DFT results

Task: estimate the r2SCAN+rVV10 result for a slab model of the orthorhombic Pca21 Hf0.5Zr0.5O2 (011) surface (free-standing, 8 cation layers) (polar axis c, Hf and Zr in alternate planes, with 2 H2O taken up on each face per 37 Å² cell) (remark: the same calculation in HSE06 missed its lab check; it may have no barrier to the lower form; sensitive to the arrangement of H; only metastable; the k-mesh can miss a band edge).
Answer: ionization energy from the bulk VBM at the positive polar surface 4.80 eV and ionisation energy I from bulk Ev at the surface with negative bound charge 6.94 eV

Q: What does one-shot HSE06 on r2SCAN+rVV10 orbitals and geometries give for a slab model of the orthorhombic Pca21 HfO2 (011) surface (free-standing, 8 cation layers) (polar axis c, with 2 × (O replaced by 2 F) on each face per 37 Å² cell) (remark: this method missed its lab check; the k-mesh can miss a band edge)?
A: The ionization energy from the bulk VBM at the positive polar surface is 9.56 eV and the ionisation energy I from bulk Ev at the surface with negative bound charge is 11.50 eV.

Task: estimate the HSE06 on r2SCAN+rVV10 geometries result for a substrate-free ZrO2 film 6 cation layers thick, cut parallel to the (100) plane of the monoclinic P21/c crystal (with 2 × (O replaced by 2 F) on each face per 28 Å² cell) (remark: this method missed its lab check; the k-mesh can miss a band edge).
Answer: ionisation potential from the bulk valence band maximum averaged over the two faces 8.46 eV